At the DFT-LDA level, orthorhombic Hf2Nb2CN3 (Pmmm) shows an electronic density of states near the Fermi level (within about 0.2 eV) of 0.367 states/eV per atom.
According to DFT (r2SCAN), Cd2Zn3S3Te2 (R3m) has a unit-cell edge length a of 4.132 Å, a c of 51.41 Å, a density of 5.062 g/cm^3 and an average nearest-neighbor distance of 2.451 Å.
At the PET-OMat-S (machine-learned potential) level, tetragonal YV2Ga2 (I4/mmm) (at 5 GPa) (remark: without LO-TO splitting) shows a highest Γ-point phonon frequency of 276 1/cm.
At the DFT (r2SCAN) level, CuAl2-type Ta2Ni shows an elastic constant C33 of 403.4 GPa, an elastic constant C44 of 98.96 GPa, a Poisson's ratio (Voigt–Reuss–Hill average) of 0.319, a longitudinal sound velocity v_l (polycrystalline) of 4.871 km s⁻¹, an isotropic aggregate V_S of 2.514 km s⁻¹ and a Debye temperature (elastic) of 336.2 K.
At the r²SCAN+D3(BJ) level, trigonal Hf2SnS3Se3 (P3m1) (-1.5% biaxial strain in the (0001) plane) shows a unit-cell edge length a of 3.646 Å, a c of 18.31 Å, a density of 6.373 g/cm^3, an average nearest-neighbor distance of 2.594 Å, a shortest S–neighbor distance in the first coordination shell of 2.531 Å and a first-shell S bond distance (max.) of 2.566 Å.
At the DFT (r2SCAN) level, cubic NbRhCu4 (F-43m) (at 3 GPa) shows an electronic density of states near the Fermi level (within about 0.2 eV) of 0.290 states/eV per atom.
At the HISS level, monoclinic CsRb2NbSe3Te (Cm) (+1% uniaxial strain along [010]) shows a theoretical energy gap of 2.93 eV.
According to HSE06+BSE, orthorhombic CdBeSSe (Pmn21) has a refractive index at λ = 589 nm from the Bethe–Salpeter equation of 2.675.